Within MACE-MPA-0 (machine-learned potential), the (11-20) facet of trigonal AuNiSbSn (No. 156) (slab thickness = 6.2 Å) is found to have a surface formation energy of 0.69 J/m².

The (001) facet of monoclinic InO4Ru (No. 13) (slab thickness = 10.4 Å) was studied in HSEsol (remark: not the ground state), where its largest single-site spin moment (m_max) equals 1.686 μ_B.

Within PBEsol, a neutral missing gallium atom (9-fold site) in monoclinic Al2Ga3Sr3 (No. 11) (32 atoms/cell) is found to have an electronic DOS in a window of about ±0.4 eV centered on the Fermi energy of 0.425 states/eV per atom.

Vanadium replacing platinum (site 2 of 2) in triclinic Hf2Pt2Se3Te5 (No. 1) (site fraction 1/4) was studied in rVV10 (remark: doubtful: two programs disagree under rVV10), where its substitution energy equals 0.11 eV.

Within PBEsol, LaY2Sc2 (P4/mbm) is found to have a lowest optical-branch frequency at the BZ center (negative for an imaginary mode) of 42.63 cm-1.

monoclinic CGe5SiSn (No. 8) was studied in GFN1-xTB (tight binding) (remark: doubtful: it includes the strain energy of another functional's geometry), where its ΔE_mix vs. Cmm2 Ge5Si2C and Cmm2 Ge5Sn2C equals -20.83 meV/atom.

L12 FeNi3 was studied in N12, where its electronic DOS in a window of about ±0.4 eV centered on the Fermi energy equals 1.007 states/eV per atom, its spin polarization near the Fermi level equals -62.54 % and its largest single-site spin moment (m_max) equals 2.741 μ_B. Measurements on FeNi3 (Pm-3m) find an ordered moment of 3.1 μB (single crystal, for Fe, 300 K, atomically ordered, neutron scattering).

The (100) facet of tetragonal ordered InAs0.2Sb0.8 (No. 82) (slab thickness = 20.3 Å) was studied in PBEsol, where its surface formation energy equals 0.57 J/m².

As substituting for Se in chalcopyrite CuGaSe2 (I-42d) (1 in 16) was studied in r2SCAN, where its substitution energy equals 1.10 eV.

Within r2SCAN, a slab model of the (110) surface of Ti3V (around 11 Å in thickness) (remark: doubtful: the average over energy may be far from the value at the Fermi level itself, and can even change the other way) is found to have an electronic DOS in a window of about ±0.2 eV centered on the Fermi energy of 1.261 states/eV per atom.

The (010) facet of monoclinic Al3AsInP3 (No. 8) (slab thickness = 7.9 Å) was studied in PET-MAD-S 1.6 (machine-learned potential), where its surface formation energy equals 0.86 J/m².

tetragonal As2SbSn4 (No. 121) was studied in HSE06 (remark: doubtful: it includes the strain energy of another functional's geometry), where its ΔHf equals 0.02 eV/atom.